Simulation summary

A nearest-neighbor v_Ti–W_Ti pair in rock-salt titanium(III) nitride (in the lowest-energy configuration along its migration path) was studied in RPBE (remark: a rival form or path lies close; not checked against measurements), where its lowest eigenvalue of the elastic dipole tensor (positive for lattice expansion) equals -4.8 eV, its middle principal value of the elastic dipole tensor P_ij (positive = expands the crystal) equals -4.6 eV and its largest eigenvalue of the defect force-dipole tensor (positive when the defect expands the lattice) equals -2.8 eV.
The etch step (*O)2(*SiH)SiF + HF(g) → (*O)(*SiH)SiF2 + *OH (HF breaking the Si-O back bond; O inserted in two of its back bonds) on Si(100)-(2×1), with one H on each dimer atom (1.18 nm² cell) was studied in rev-vdW-DF2//r2SCAN+rVV10 (remark: r2SCAN+rVV10 missed its lab check on barriers), where its E_act (adsorbed reactants → TS) equals 0.82 eV, its transition-state energy relative to the separated reactants equals 0.44 eV and its reverse barrier height equals 1.02 eV.